CsTl3F4 (space group Pm)
functional: DFT-r2SCAN
electronic permittivity by r2SCAN: 3.58

Cu2GeO3 (space group Cc)
functional: DFT-r2SCAN
electronic permittivity by r2SCAN: 5.85